Simulation summary

Within HSE06 hybrid DFT, Be3Ge4MgP8 (#5) is found to have an atomic volume of 18 Å3/atom. The (10-11) surface plane of GeSi5 (#155) (d_slab = 11.1 Å, hydrogen termination) was studied in DFT-LDA, where its electron affinity (EA) equals 3.3 eV. Within DFT (PBEsol), Li4S5SeSi2 (#8) is found to have an ε_∞ (isotropic average) of 4.605 and an isotropically averaged refractive index n(λ → ∞) of 2.146. Ir_Ru in P2Ru2Sr (#139) (substituted fraction x = 1/10) was studied in HSE06 hybrid DFT, where its ΔE_sub equals 0.1 eV. Within HSE06 hybrid DFT, the (100) surface of CsRbPdS2 (Imm2) (11.0 Å film) is found to have an electron affinity (EA) of 1.5 eV. Within HSE06 hybrid DFT, a thin (100)-oriented layer of Al4MgY (approximately 9 Å in thickness, {11-20}-oriented with respect to the parent hexagonal axes) is found to have a calculated electronic band gap of 0.0 eV. Within HSE06 hybrid DFT, Ba2CoO6U (#225) is found to have a largest on-site spin moment of 2.645 μB. A neutral Hf vacancy (site 4 of 4) in Hf4Se7Te (P3m1) (36-atom cell) was studied in r2SCAN meta-GGA, where its near-Fermi-level density of states (DOS, window half-width ≈ 0.4 eV) equals 0.294 states/eV per atom. Within rev-vdW-DF2, the (100) surface plane of GeIrSe (#4) (11.2 Å thick) (remark: doubtful) is found to have a work function Φ of 5.2 eV. A thin (11-20)-oriented layer of CoIn2NiSb2 (approx. thickness: 9 Å, orientation: {110} (parent cubic basis), substitution: Au for outermost Co) was studied in HISS, where its calculated electronic band gap equals 0.0 eV. Within DFT (PBEsol), Cu_Ir (site 1 of 3) in Ge4Ir3Pt (#6) (substituted fraction x = 1/12) is found to have a ΔE_sub of 0.3 eV. The (111) surface of La6In2N (Fm-3m) (17.5 Å film) was studied in DFT (PBEsol), where its near-Fermi-level density of states (DOS, window half-width ≈ 0.2 eV) equals 1.170 states/eV per atom. The (10-10) surface plane of N2OTi6 (#162) (13.4 Å thick) was studied in r2SCAN meta-GGA, where its surface energy σ equals 2.8 J/m2. Neutral Au_Ga (site 1 of 3) in AuGa3Ni4 (#123) (32 atoms/cell) was studied in MS-PBEl, where its near-Fermi-level density of states (DOS, window half-width ≈ 0.4 eV) equals 0.481 states/eV per atom. Within DFT (PBEsol), neutral Va_Ga in Ga2NbV2 (#12) (30 atoms/cell) is found to have a near-Fermi-level density of states (DOS, window half-width ≈ 0.4 eV) of 0.777 states/eV per atom. The (001) surface plane of Al3V2 (#213) (10.0 Å thick) was studied in r2SCAN meta-GGA, where its surface energy σ equals 1.8 J/m2. Within DFT-LDA, neutral Va_Ir (11-fold site) in In2Ir3Zr2 (#166) (28 atoms/cell) is found to have a near-Fermi-level density of states (DOS, window half-width ≈ 0.4 eV) of 0.424 states/eV per atom. W_Sc in CrB-type ScSi (substituted fraction x = 1/14) was studied in r2SCAN meta-GGA, where its a equals 3.916 angstrom, its unit cell dimension b equals 9.816 angstrom, its c equals 3.668 angstrom, its average nearest-neighbor distance at the 7-coordinate dopant site equals 2.700 angstrom and its atomic volume change ΔΩ/Ω_0 equals -2.548 %. Within r2SCAN meta-GGA, neutral La_Rh in La2Rh3Zn (#166) (24-atom cell, μ_i = μ_i(pure element)) is found to have a formation enthalpy of 3.1 eV. The (110) surface plane of Cd2OTe (#122) (8.2 Å thick) was studied in r2SCAN meta-GGA, where its surface energy σ equals 0.4 J/m2. P_Sb in chalcopyrite Sb2SiZn (substituted fraction x = 1/32) was studied in r2SCAN meta-GGA, where its ΔE_sub equals -0.3 eV. Nb2RuV3 (#65) was studied in OFR2, where its near-Fermi-level density of states (DOS, window half-width ≈ 0.4 eV) equals 0.989 states/eV per atom. Within PBEsol+DMFT, NbPd (#123) is found to have a long-time d-shell moment in the paramagnet (maximum over sites) of 0.164 μB, a highest instantaneous on-site magnetic moment of the d electrons of 1.762 μB and a quasiparticle mass renormalisation of 1.135. Within DFT (PBEsol), Co2LaPSi (#107) is found to have an a of 3.929 angstrom, a c of 9.835 angstrom, a density of 6.910 g/cm3, an average nearest-neighbor distance ⟨d_NN⟩ of 2.413 angstrom and a minimum interatomic distance of 2.239 angstrom.